DFT results

We ran PBEsol on HSE06 geometries on substitutional vanadium on the Si site adjacent to substitutional Cl on the C site in 4H-SiC (4H polytype, charge 0, spin 1, on the quasi-cubic site of C and the quasi-cubic site of Si, about Cs symmetry, nucleus: Si with 4 C at 1.84 to 1.90 Å, 3.16 Å from the atom with the most spin, mean of 4 alike) and found that its site spin magnetisation (Voronoi-cell integration) is 0.009 electrons.

We ran PBE0-D3(BJ)/SMD//B3LYP-D4 on the aqueous cleavage of the In-As bond of In(OH)2(H2O)-AsH2 (a cluster model of InAs) by HF (4 further explicit waters, etchant at 1 mol/L, a path on which the metal first binds the new group) (remark: this method missed its lab check; the change with temperature is unreliable; the metal has fewer neighbors than in many solids, so may react far more easily than its film; the metal may hold too few waters; ωB97M-V's barriers on metals are below measured ones) and found that its base-10 logarithm of the per-bond Eyring rate in s⁻¹ at 80 °C and an etchant concentration of 1 mol L⁻¹ is -1.8.

When the etch step (*Ge)(*Si)(*SiH)GeF + HF(g) → (*Ge)(*Si)GeF2 + *SiH2 (HF breaking the Ge-Si dimer bond) on H-terminated Si₀.₅Ge₀.₅(100)-(2×1) with one H per dimer atom (Ge bound before reaction to one F (1.77 Å), two Si (2.40 and 2.46 Å) and another Ge (2.44 Å), of which the 2.46 Å bond breaks, 1.22 nm² in-plane cell) is calculated with r2SCAN+rVV10 (remark: one random arrangement of the alloy), the μ⊥(TS) − μ⊥(initial surface) per cell, positive toward the vacuum is 0.04 e Å, the net charge on the reacting Ge atom at the transition state from Hirshfeld population analysis is 0.27 e, the net charge on the reacting Si atom at the transition state from Hirshfeld population analysis is 0.00 e, the net charge on the reacting F atom at the transition state from Hirshfeld population analysis is -0.13 e, the net charge on the reacting H atom at the transition state from Hirshfeld population analysis is 0.08 e and the change in surface-normal dipole per cell with products adsorbed vs. the pre-reaction surface (outward positive) is -0.03 e Å.

We ran PBEsol on r2SCAN+rVV10 geometries on a freestanding ZrO₂ membrane with (001) faces and 6 cation layers, derived from the polar oIII polymorph (Pca2_1) (polar axis along c, 1×2 cell of 53 Å² with 1 Zn on Zr sites in the middle layers, 1 O vacancy, and 2 each of OH⁻ added on the positive face and H⁺ on the negative face) (remark: not checked against measurements; the doped film is only metastable; includes a rearrangement of a face) and found that its doping energy with wurtzite ZnO as Zn reservoir and monoclinic ZrO₂ as product phase is 0.687 eV per Zn.

We ran r2SCAN+rVV10 on the reaction Si-O + NH3 → Si-NH2 + H-O of one molecule with one Si-O bond in borosilicate glass with four B to 15 Si (modelled as Si30B8O72) (at one 1.62 Å bond picked for a low transition state, with the attacked Si bonded to 4 O, and the leaving O to 1 B and 1 Si at an angle of 126° to the bond, with the molecule beside it, before it reacts) (remark: the glass is a bond-switching model) and found that its internuclear distance r between the attacked silicon and the leaving oxygen is 1.62 Å, its interatomic distance from the attacked Si center to the N of the reacting molecule is 3.84 Å, its separation of the migrating hydrogen from the molecule-derived nitrogen is 1.02 Å and its O(leaving)–H(transferred) distance is 3.90 Å.

When the Al vacancy adjacent to O at an interstitial site (V_{Al}–Oᵢ) in Al₂Ti [Cmmm] (Al vacancy at the 4j site, setting with a < b) is calculated with LAK + defect scattering theory (remark: not checked against measurements), the isotropic average of the dilute-limit defect resistivity per at.% is 39.2 μΩ cm per at.%.

We ran r2SCAN+rVV10 with HSE06 band edges on Ar at an interstitial site (Arᵢ) in rhombohedral Bi₂Te₃ [R3̄m] (best-case growth conditions for incorporation, μ_Ar = 0 eV with the elemental standard state as zero) (remark: a lower state may be missing; not converged with the cell's size; not checked against measurements) and found that its defect formation energy at the valence band maximum (q = +2) is 1.92 eV, its defect formation energy at the valence band maximum (q = 0) is 1.91 eV and its midgap formation energy is 1.91 eV.

When nitrogen at a substitutional silicon site at the extrinsic stacking fault on the (111) plane in Si [Fd3̄m] (q = 0, including its carrier, as in heavily doped material) is calculated with HSE06 on r2SCAN geometries (VASP) (remark: not checked against measurements; the cell has little or no gap), the segregation energy at the site closest to the fault plane (negative = bound) is -0.057 eV and the minimum segregation energy among sites near the fault, negative if attractive is -0.067 eV.

We ran r²SCAN on GaAlAs₂ (space group P-4m2) with 6.25% of the As atoms replaced by C (1.4×10²¹ cm⁻³) (ordered alloy phase, periodic dopants in the neutral charge state, undoped r2SCAN lattice vectors, spin-orbit effects omitted) (remark: not checked against measurements) and found that its zone-folding-corrected Fermi velocity ratio vF(doped)/vF(undoped band) is 0.97, its retained spectral weight (unfolded band, Fermi surface) is 91 %, its C contribution to the band at the Fermi level is 2.0 % and its fraction of the band on the replaced host atom prior to doping, at the Fermi surface is 4.8 %.

When splitting of chemisorbed AlHCl into adsorbed AlCl and a hydrogen adatom on Al-terminated Ni₂Al₃(101̄1) is calculated with harmonic transition-state theory on rev-vdW-DF2 (remark: this method missed its lab check on barriers), the decadic logarithm of the forward rate coefficient in s⁻¹ at 200 °C is 9.4, the decadic logarithm of the forward rate coefficient in s⁻¹ at 300 °C is 10.1, the decadic logarithm of the forward rate coefficient in s⁻¹ at 400 °C is 10.5 and the base-10 logarithm of the per-site reverse rate constant in s⁻¹ at 300 °C and unit coverages is 8.2.

When substitutional Cu on the Sn site (Cu_{Sn}) in rutile SnO₂ [P4₂/mnm] (total spin moment of 3 μB in the 0 charge state and 2 μB in the -1 charge state) is calculated with HISS + one-dimensional multiphonon theory with HSE06 coupling (remark: the spin is unsure; from an extrapolated curve; near or past the s-wave limit, so it only shows fast capture; such values missed their lab check badly, and real capture can be far faster), the direct MPE hole capture cross section at 300 K (initial charge -1) is 1.3e-12 cm².

We ran PBE0-D3(BJ) on r2SCAN+rVV10 geometries on the reaction Hf-O + H2S → Hf-SH + H-O of one molecule with one Hf-O bond in vitreous HfSiO₄ (for one 1.97 Å Hf–O bond selected for low product energy, attacked Hf coordinated by 6 O, leaving O by 2 Hf, Hf–O–Hf angle 107°) (remark: the same calculation in r2SCAN+rVV10 missed its lab check on reaction energies; a learned potential made the glass; other bonds change too; the search is unsure in glasses with a metal; the attacked bond doesn't fully break) and found that its ΔE_rxn (vs. free molecule + empty glass, negative = favourable) is -1.23 eV.

When a Cl atom (bonded to 3 Ta of the surface) of the adsorbed product of the step HfCl4 → HfCl3* + Cl* on bare Ta(110) (coverage 0.81 per nm²) is calculated with PBEsol ΔSCF on r2SCAN+rVV10 geometries (remark: its lab check passed, but had no case like this; the product may have lower forms), the Cl 2p3/2 binding energy (referenced to the Fermi level, calibrated to one measured line) is 199.76 eV.

We ran r2SCAN-D4//ωB97X-D3(BJ) on the gas-phase dissociative ionization e⁻ + MnCp(CO)2(PH3) → MnCp(CO)2 + PH3⁺ + 2 e⁻ (remark: not checked against measurements; the double hybrid and the other functionals disagree; a ground state's spin is unsure) and found that its minimum energy thermochemically required for the reaction at 0 K is 11.41 eV.

When substitutional Rh on the Hf site (Rh_{Hf}) in m-HfO₂ (charge +2, spin 3/2, about C1 symmetry, nucleus: O with 1 Rh at 1.90 Å and 2 Hf at 2.11 to 2.17 Å, 1.9 Å from the atom with the most spin) is calculated with r2SCAN on HSE06 geometries (remark: a lower, rearranged state exists; in a test radical the isotropic part was over 25% off the all-electron value), the ¹⁷O A_iso is -6.94 MHz and the ¹⁷O anisotropic hfi parameter (A∥ − a)/2 is -8.33 MHz.

We ran rev-vdW-DF2 on CHOH* → CH* + OH* on Ir(100) (remark: not checked against measurements) and found that its energy change of the surface reaction, each species adsorbed on its own is -0.84 eV.

When the reaction Pt(CH3)3(Cp)* → Pt(CH3)3* + (Cp)* on Si-terminated PtSi(011) (axes b < a < c) precovered with 5.7 I per nm² (periodic surface cell of 1.58 square nanometres) is calculated with rev-vdW-DF2 (remark: the surface itself rearranges; the layer rearranges into a higher form than its reference, and a lower one may exist), the Pt-C bond length in the transition state (breaking bond) is 3.94 Å, the imaginary frequency of the transition state (magnitude, rigid slab) is 35 cm^-1, the transition-state net Bader charge of the adsorbate is -0.30 e and the ZPE correction to Ea,fwd is -0.01 eV.

We ran r2SCAN+rVV10 on the band of the twist of CH2 bonded to C and three Mo (mixed with the rock of CH3 bonded to C; antisymmetric deformation of CH3 bonded to C; one mode per cell) at the reacting site before the step Et* + H* → C2H6 (earlier: C2H6 dissociates at a bond to H) on bare Mo(110) (1.1 nm² cell) and found that its weight of the assigned motion in the band is 55 %.

When the gas-phase protolysis TaH2Cp2(OH) + H2O → TaHCp2(OH)2 + H2 is calculated with ωB97X-D3(BJ), the newly formed Ta–O bond distance in product 1 is 2.04 Å, the first-product Mayer bond order for the newly created Ta–O bond is 1.00, the net atomic charge of Ta in the first product by Hirshfeld partitioning is 0.53 e, the H–H bond distance (new bond, second product) is 0.76 Å and the second-product Mayer bond order for the new H-H bond is 1.00.

When the aqueous cleavage of the Si-N bond of Si(NH2)2(OH)-NH2 (a cluster model of silicon nitride) by H2F3⁻ (3 further explicit waters, etchant at 1 mol/L, associative path) is calculated with r2SCAN-D4/SMD//B3LYP-D4 (remark: this method missed its lab check), the Gibbs free energy of the reactant complex relative to the separated reactants at 25 °C is -13.0 kJ/mol, the ΔG_TS1 relative to the sum of the isolated reactants (Si–F bond making, T = 25 °C) is 6.0 kJ/mol, the G_rel of the 1st intermediate (adduct, T = 25 °C, referenced to separated reactants) is -51.7 kJ/mol, the ΔG of the second intermediate vs. separated reactants (adduct, 25 °C) is -49.0 kJ/mol, the ΔG‡(TS2) with respect to the separated reactants for Si–N bond scission at 25 °C is -33.7 kJ/mol and the Gibbs free energy change from the separated reactants to the product complex at 25 °C is -106.7 kJ/mol.

We ran r2SCAN+rVV10 on the etch step *Al + *NH2 + HBr(g) → *Al-Br + NH3(g) (HBr turning NH2 into NH3; once the site has reacted with 1 HBr) on (101̄0) surface of AlN with one NH₂ bonded to each outermost aluminum atom and one H to each outermost nitrogen atom (lateral cell size: 0.93 nm²) (remark: the surface itself has a lower, rearranged form) and found that its theoretical thin-slab band gap including surface states after the reaction step and removal of any gaseous product is 3.81 eV.

When an In atom (bonded to 6 O at 2.08 to 2.41 Å) in amorphous In-Ga-Zn oxide (In:Ga:Zn = 2:1:3) (defect-free, quenched sample 3) is calculated with LAK on r2SCAN geometries (remark: such values missed their lab check, which had only other elements; a learned potential made the glass), the ¹¹⁵In quadrupolar coupling constant C_Q is 195 MHz.

When the recoil ejection of NH3 from the surface of bare TiN(100) + 16.8 H/nm² (COM kick to NH₃ along the outward normal, E_recoil = 1.636 eV, 1 N-Ti bond to slab, group's N at depth 0.49 Å from topmost atom, A_cell = 0.71 nm², T = 0 K, one run) is calculated with r2SCAN molecular dynamics (remark: may be off, as the trajectory didn't conserve energy well), the rise in potential energy 13.3 fs into the simulation is 0.49 eV, the rise in potential energy 28.3 fs into the simulation is 0.97 eV, the rise in potential energy 49.3 fs into the simulation is 1.27 eV, the rise in potential energy 76.3 fs into the simulation is 1.35 eV and the rise in potential energy 106.3 fs into the simulation is 1.41 eV.

We ran r2SCAN+rVV10//rev-vdW-DF2 on SiClN(C(CH3)(NCH(CH3)2))(CH(CH3)2) adsorbed on Ni/Si-terminated NiSi(010) (axes b < a < c) (remark: the same calculation in rev-vdW-DF2 missed its lab check) and found that its formation energy with respect to gaseous CH₄, NH₃, SiH₄, HCl and H₂ is 3.91 eV.